compound & space group & method & remark & energy of mixing ΔE_mix (reference states: Ag2ZnSiS4 and Ag2ZnSiSe4, both in space group Pmn21) [meV atom⁻¹] \\
\hline
Ag2ZnSiSe3S & Pmn21 & SCAN & doubtful: it includes the strain energy of another functional's geometry & -3.938 \\